Computed values

When ZnMgTeSe [R3m] is calculated with HSE, the cell volume per atom is 27.9 Å^3/atom.
When a v_O^0 center in α-V2Zn2O7 (oxygen-rich environment) is calculated with r²SCAN, the defect formation enthalpy ΔHf is 4.06 eV.
Experimentally, AlCuTe2 (I-42d) has a density of 5.5 g/cm³ (chalcopyrite). We ran r²SCAN on chalcopyrite AlCuTe2 and found that its calculated density is 5.24 g cm⁻³, its decomposition energy (negative if stable) is -35 meV per atom and its cohesive energy per atom is 3.43 eV/atom.
We ran r²SCAN on Tl3Rh2Gd3 [P-62m] and found that its formation enthalpy is -0.58 eV/atom.
When a B_Si center in SiO2 [Cm] is calculated with the study of a defect (r2SCAN, against HSE06's band edges, with one trapped carrier's self-interaction removed), the ΔEf of the defect at midgap under optimal growth conditions for its formation is 1.14 eV.
In the lab, Al2ZnO4 (Fd-3m) shows a density of 4.55 g/cm³ (gahnite). We ran r2SCAN0 on gahnite (Al2ZnO4) and found that its theoretical direct band gap is 7.33 eV, its calculated density is 4.70 g cm⁻³ and its decomposition energy (negative if stable) is -70 meV per atom.
When scheelite-type MoSrO4 [I4_1/a] is calculated with r2SCAN+U, scaled to measurement, the r2SCAN+U-derived photon energy of Mn(II) emission is 2.20 eV.
When Y2SrTe4 (110) [P2/m] is calculated with r2SCAN+rVV10, the surface energy γ is 0.57 J/m².
We ran r²SCAN on Al3GaAs4 (110) [P-43m] and found that its surface energy γ is 0.82 J/m².
We ran r²SCAN on NiBaF6 [R-3m] and found that its formation enthalpy is -2.78 eV/atom.
When ScSmO3 (100) [Pnma] is calculated with r2SCAN+rVV10 (remark: 4f levels left out), the semi-local DFT electron affinity (EA) is 1.48 eV and the IE (semilocal DFT) is 6.48 eV.
We ran r²SCAN on Hf2MnCo5B2 [P4/mbm] and found that its B0 is 215 GPa.
We ran r²SCAN on CuPt-ordered Ga2AsP and found that its hydrogenic donor binding energy is 12.6 meV, its donor Bohr radius is 46.2 Å and its total (electronic + ionic) dielectric constant ε0 for screening of a point charge is 12.3.
We ran r²SCAN on In2Ag2Sr [Pnma] and found that its theoretical band gap is 0.00 eV.
When a Cu_i center in HgMg3S4 [P-43m] is calculated with r2SCAN, against HSE06's band edges, the donor ionisation energy (EC − ED) is 0.08 eV, the acceptor ionization energy ΔEA from the valence band edge is 2.89 eV and the depth of the defect's deepest level from the nearer band edge is 0.22 eV.
When V36C23S [Pmm2] (NSP calculation) is calculated with r²SCAN, the calculated density is 6.04 g cm⁻³, the cohesive energy per atom is 6.37 eV/atom and the DOS at the Fermi level is 0.453 per eV per atom.
We ran r²SCAN on Ga2Y5O2 [Imma] and found that its magnetic moment is 0.00 μB/atom.
When a He_i center in hexagonal NbSi2 is calculated with OFR2, the difference in total cell magnetic moment (with minus without one interstitial He atom) is 0.00 Bohr magnetons.
We ran r²SCAN on a neutral N vacancy in Ca5Ti2N6 [C2/c] and found that its change in total cell magnetization due to one vacancy is 1 Bohr magnetons.
When the (01-12) surface of TiTaN [P3m1] is calculated with r²SCAN, the surface energy γ is 2.85 J/m².
We ran HSE on Sr2MgUO6 [P21/c] and found that its theoretical band gap is 4.05 eV.
We ran r2SCAN+rVV10 on Pr2UN3 [C2/m] and found that its cell volume per atom is 16.2 Å^3/atom.
We ran HSE on eta-Fe2Ti4O and found that its largest atomic magnetic moment is 2.74 Bohr magnetons and its volume magnetization μ0M is 0.17 T.
As measured, Nb3Ge (β-W type, Pm-3n) has a density of 8.47 g/cm³ (X-ray density). We ran r2SCAN+rVV10 on Nb3Ge [P42/n] and found that its calculated density is 8.40 g cm⁻³, its decomposition energy (negative if stable) is 8 meV per atom, its cohesive energy per atom is 6.48 eV/atom and its DOS at the Fermi level is 0.60 per eV per atom.